According to r2SCAN+rVV10, EuCl3·6H2O in P2/c has an avg. on-site spring constant k of Eu of 226 N/m, an avg. on-site spring constant k of O of 565 N/m, an avg. on-site spring constant k of H of 263 N/m and an avg. on-site spring constant k of Cl of 50 N/m.